Computed values

When CSiO4 in P-6m2, #187 is calculated with DFT-LDA, the electron effective mass m* is 0.70 m_0.